## Hg<sub>2</sub>S<sub>3</sub>Se<sub>2</sub>TeZn<sub>4</sub> (C2)
Stillinger-Weber (force field) results
V/N: 24 Å³ per atom

## O<sub>4</sub>SbY (I4<sub>1</sub>/amd)
r²SCAN+D3(BJ)-ATM results
V/N: 15 Å³ per atom